First-principles data

LDA run on hexagonal BN [P6̄m2, No. 187] finished: lowest q = 0 optical phonon frequency ν_opt (minus sign if imaginary) = 61.72 1/cm
GGA-PBEsol run on Rb2SiF6 [Fm-3m] finished: lowest q = 0 optical phonon frequency ν_opt (minus sign if imaginary) = 68.50 1/cm, ε∞ (isotropic average) = 1.956, polarization-averaged long-wavelength refractive index = 1.399, birefringence Δn (ne − no) = 0.000; vs lab value: refractive index 1.3534 (at 589 nm)
GGA-PBEsol run on trigonal AsGa₃P₂ [P3m1, No. 156], pressure: 4 GPa finished: lowest q = 0 optical phonon frequency ν_opt (minus sign if imaginary) = 57.21 1/cm, ε∞ (isotropic average) = 11.12, polarization-averaged long-wavelength refractive index = 3.334
GFN1-xTB (tight binding) run on GeSi5N8 [Pm], +3% uniaxial strain along [010] finished: lowest q = 0 optical phonon frequency ν_opt (minus sign if imaginary) = 120.6 1/cm
GGA-PBEsol run on tetragonal Be₂PtRu [P4/mmm, No. 123], pressure: 4 GPa finished: lowest q = 0 optical phonon frequency ν_opt (minus sign if imaginary) = 120.2 1/cm
PET-OMat-S (machine-learned potential) run on tetragonal CoSi₂Zr [P4/mmm, No. 123] finished: lowest q = 0 optical phonon frequency ν_opt (minus sign if imaginary) = -70.10 1/cm
LDA run on ordered In₀.₅Ga₀.₅S, nanosheet finished: lowest q = 0 optical phonon frequency ν_opt (minus sign if imaginary) = 54.30 1/cm
PBE+D3(BJ) run on rhombohedral AsSbSeTe₂ [R3m, No. 160] finished: lowest q = 0 optical phonon frequency ν_opt (minus sign if imaginary) = 51.24 1/cm
GGA-PBE run on monoclinic Ga₃GdO₆ [Cm, No. 8], constrained to the InGa₃O₆ lattice finished: lowest q = 0 optical phonon frequency ν_opt (minus sign if imaginary) = -39.28 1/cm
GFN1-xTB (tight binding) run on tetragonal CNTi₂ [P4/mmm, No. 123], -1.6% strain applied along the [100] axis finished: lowest q = 0 optical phonon frequency ν_opt (minus sign if imaginary) = 229.2 1/cm
PET-OMAD-S (machine-learned potential) run on cubic Be₂Ta [Fd3̄m, No. 227], pressure: 9 GPa finished: lowest q = 0 optical phonon frequency ν_opt (minus sign if imaginary) = 173.0 1/cm
r²SCAN+rVV10 run on GaAlAsSb [R3m], +1.6% biaxial strain in the (0001) plane finished: lowest q = 0 optical phonon frequency ν_opt (minus sign if imaginary) = 59.22 1/cm
PET-OMAD-S (machine-learned potential) run on orthorhombic Ge₄NbTi₃ [Pmmm, No. 47] finished: lowest q = 0 optical phonon frequency ν_opt (minus sign if imaginary) = -39.59 1/cm
MACE-MPA-0 (machine-learned potential) run on hexagonal ordered Sn₀.₅Ge₀.₅ [P6₃mc, No. 186], -1.2% strain applied along the [0001] axis finished: lowest q = 0 optical phonon frequency ν_opt (minus sign if imaginary) = 49.16 1/cm
GGA-PBEsol run on tetragonal P₂PtZr [P4/nmm, No. 129] finished: lowest q = 0 optical phonon frequency ν_opt (minus sign if imaginary) = -85.03 1/cm
GGA-PBEsol run on orthorhombic ordered Ta₀.₅Nb₀.₅P [Pmm2, No. 25] finished: lowest q = 0 optical phonon frequency ν_opt (minus sign if imaginary) = 123.5 1/cm
r²SCAN run on trigonal LaO₃Y [P3̄m1, No. 164], (101̄0) plane strained biaxially by -0.5% finished: lowest q = 0 optical phonon frequency ν_opt (minus sign if imaginary) = 72.13 1/cm
MACE-MPA-0+D3(BJ) (machine-learned potential) run on trigonal CO₈Si₂Sn [P3, No. 143] finished: lowest q = 0 optical phonon frequency ν_opt (minus sign if imaginary) = -108.4 1/cm
SevenNet-0 (machine-learned potential) run on orthorhombic ordered Hf₀.₅Ti₀.₅Si₂ [Amm2, No. 38] finished: lowest q = 0 optical phonon frequency ν_opt (minus sign if imaginary) = 86.64 1/cm
PBE+D3(BJ) run on rhombohedral InScSe₂Te [R3m, No. 160] finished: lowest q = 0 optical phonon frequency ν_opt (minus sign if imaginary) = 27.01 1/cm
GGA-PBE run on tetragonal perovskite O₃PbTi finished: lowest q = 0 optical phonon frequency ν_opt (minus sign if imaginary) = 94.91 1/cm, ε∞ (isotropic average) = 6.149, polarization-averaged long-wavelength refractive index = 2.480; vs lab value: electronic permittivity 6.25, refractive index 2.668 (ceramic, at 633 nm)
MACE-MPA-0 (machine-learned potential) run on cubic BaO₃Ta [Pm3̄m, No. 221] finished: lowest q = 0 optical phonon frequency ν_opt (minus sign if imaginary) = 107.7 1/cm
GGA-PBE run on rhombohedral NiO₃Sb [R3, No. 146] finished: lowest q = 0 optical phonon frequency ν_opt (minus sign if imaginary) = 111.7 1/cm
AM05 run on trigonal AlCuTe₂ [P3m1, No. 156], (0001)-plane biaxial strain: -3%, cell clamped out of plane finished: lowest q = 0 optical phonon frequency ν_opt (minus sign if imaginary) = 28.51 1/cm